Q: What does PBE+D3(BJ) give for a two-dimensional structure of Zr3S4Se2 (space group C2/m, no. 12) (1 layer)?
A: The ionization potential is 5.9 eV.

Task: estimate the PBE result for the (11-20) facet of AgCuAl2O4 (space group P-6m2, no. 187) (7.3 Å film).
Answer: ionization potential 4.6 eV

Task: estimate the LDA result for Zr2Ir (space group I4/mcm, no. 140) (remark: doubtful: it includes the strain energy of another functional's geometry).
Answer: formation energy -0.7 eV per atom

Task: estimate the r²SCAN result for the (001) facet of scheelite zirconium germanate (5.3 Å film).
Answer: ionization potential 7.7 eV

Task: estimate the r²SCAN result for a tin atom occupying a gallium lattice site in ordered Ga0.5Al1.5O3 (space group R3, no. 146) (1 in 4).
Answer: net spin moment of the cell 1 μB and largest spin moment on one atom 0.150 μB

Task: estimate the PBE+D3 result for a sheet of Cd4I3Br3Cl2 (remark: doubtful).
Answer: electron affinity 3.8 eV

Q: What does PBE give for the (11-20) facet of NiCoSi4 (space group R-3m, no. 166) (3.8 Å film)?
A: The mean distance to the nearest neighbour is 2.299 Å, the distance between the film's outermost nuclei is 2.102 Å and the shortest distance between two atoms is 2.285 Å.

Q: What does r2SCAN+rVV10 give for a neutral S vacancy (site 1 of 2) in VSeS (space group P-6m2) (36-atom cell, from the pure elements) (remark: doubtful: it includes the strain energy of another functional's geometry)?
A: The formation energy is 2.2 eV.

Q: What does WC give for the (100) facet of ordered Ge0.5Si0.5O2 (space group Cmmm, no. 65) (15.3 Å film)?
A: The ionization potential is 7.9 eV.

Task: estimate the PBEsol result for the (110) facet of MnFeNi2 (space group Pmmm, no. 47) (8.1 Å film) (remark: not the ground state).
Answer: net magnetic moment 1.8 μB per atom

Task: estimate the PBEsol result for the (100) surface of CaGa (space group Cmcm) (7.9 Å film).
Answer: surface energy 0.8 J/m²

Task: estimate the LDA result for the (100) facet of Ga3SbS4 (space group I4/mmm, no. 139) (11.0 Å film) (remark: doubtful).
Answer: density of states within about 0.2 eV of the Fermi level 0.372 states/eV per atom

Task: estimate the PBE result for wulfenite (PbMoO4) (space group I41/a).
Answer: highest zone-centre vibration of the computed cell 856.2 cm⁻¹

Task: estimate the r²SCAN result for Co3Ru (space group P63/mmc, no. 194).
Answer: net magnetic moment 1.4 μB per atom

Task: estimate the PBE+D3(BJ) result for a neutral Se vacancy (site 1 of 3) in Mo2SSe3 (space group P3m1) (24-atom cell).
Answer: mean outward shift of the defect site's first shell of neighbours -0.050 Å and largest shift of a host atom 0.063 Å

Q: What does PET-OMat-S (machine-learned potential) give for cristobalite-like germanium diselenide (space group I-42d, no. 122)?
A: The volume is 30 Å³ per atom.